Compound	System	Functional	Remark	Result
bilayer of SnSSe (S-Sn-Se from the bottom) midway between AbC AcB and AbC BaC stacking	site letters run upward through the stack, cations lowercase and anions uppercase	r²SCAN+rVV10	not checked against measurements	relative energy ΔE (reference: AbC AcB stacking) 15.25 meV per unit cell; d_int (distance between the layers' facing atomic planes) 3.225 Å; potential step ΔV (upper minus lower vacuum) 556.6 mV
a bilayer of HfSSe (Se-Hf-S from the bottom) on HfSe2 in AbC BaC stacking	sites lettered from the bottom, anions in capitals, strained to a common lattice	r²SCAN+rVV10	not checked against measurements	relative energy ΔE (reference: AbC AcB stacking) 1.58 meV per unit cell; d_int (distance between the layers' facing atomic planes) 3.204 Å; potential step ΔV (upper minus lower vacuum) 1.4 mV; frequency of the shearing vibration between rigid layers 12.0 cm-1; interlayer breathing mode frequency in the rigid-layer approximation 27.2 cm-1; interlayer electron transfer (bottom to top) 1.63 ×10¹² cm⁻²